DFT results

crystal & symmetry & functional & optical refractive index & birefringence Δn \\
\hline
Ca₂TiGeO₆ & P2₁/c & r2SCAN, of the electrons alone, at long wavelengths & 2.182 & 0.042 \\